| Compound | System | Functional | Remark | Isotropic component of the ⁶⁹Ga hyperfine coupling tensor [MHz] | ⁶⁹Ga principal hyperfine coupling (smallest in magnitude) [MHz] | Intermediate-magnitude principal value of the ⁶⁹Ga hyperfine tensor [MHz] | ⁶⁹Ga hyperfine tensor eigenvalue of greatest magnitude [MHz] |
|---|---|---|---|---|---|---|---|
| amorphous gallium zinc oxide with an atomic Ga:Zn ratio of 5:1 | Ga atom (neighbours O at 1.87, 1.87, 1.88 and 1.91 Å; nearest metal Ga at 3.06 Å; 4.56 Å from the defect) at an O vacancy holding one H (charge 0; as H on metal; the missing O was bonded to 2 Ga and 1 Zn; nearest metals Ga at 1.8 Å, Zn at 2.0 Å, Ga at 2.2 Å, Ga at 2.6 Å and Ga at 2.8 Å) | LAK on r2SCAN geometries | not checked against measurements; a learned potential made the glass; it may ionize in a larger cell; the isotropic part lacks core polarization; this form is never the stable one in HSE06 | 214 | 208 | 209 | 225 |
| amorphous In-Ga oxide (In:Ga = 1:2) | Ga atom (neighbours O at 1.87, 1.88 and 1.95 Å; H at 2.19 Å; nearest metal Ga at 2.72 Å; 1.77 Å from the defect) with the most spin in its sphere at an O vacancy holding one H (charge 0; as H on metal; the missing O was bonded to 2 In and 2 Ga; nearest metals Ga at 1.8 Å, In at 2.0 Å, In at 2.3 Å, Ga at 2.5 Å and Ga at 3.7 Å) | r²SCAN | not checked against measurements; a learned potential made the glass; it may ionize in a larger cell; this method's Ga and In couplings were 30 to 70% too small in two measured radicals; the isotropic part lacks core polarization; this form is never the stable one in HSE06 | 3750 | 3677 | 3678 | 3894 |
| amorphous Ga-Zn oxide (Ga:Zn = 1:2) | Ga atom (neighbours O at 1.86, 1.88, 1.89, 2.01 and 2.04 Å; nearest metal Ga at 2.84 Å; 4.55 Å from the defect) at an O vacancy (charge +1; the missing O was bonded to 1 Ga and 2 Zn; nearest metals Ga at 1.6 Å, Zn at 1.9 Å, Zn at 2.1 Å, Ga at 2.9 Å and Zn at 3.4 Å) | r²SCAN | not checked against measurements; a learned potential made the glass; this method's Ga and In couplings were 30 to 70% too small in two measured radicals; the isotropic part lacks core polarization; this form is never the stable one in HSE06 | 71.0 | 67.0 | 67.2 | 78.8 |
| InGaZnO4 (amorphous, quench rate = 270 K/ps) | Ga atom (neighbours O at 1.83, 1.84, 1.84 and 1.88 Å; nearest metal Ga at 2.77 Å; 2.72 Å from the defect) at an O vacancy holding one H (charge 0; as H on metal; the missing O was bonded to 2 In and 2 Zn; nearest metals Zn at 1.7 Å, Zn at 1.8 Å, Ga at 2.7 Å, In at 2.7 Å and Ga at 3.3 Å) | HSE06 on r2SCAN geometries | not checked against measurements; a learned potential made the glass; it may ionize in a larger cell; this method's Ga and In couplings were 30 to 70% too small in two measured radicals; the isotropic part lacks core polarization; this form is never the stable one in HSE06 | 97.0 | 93.0 | 93.0 | 106 |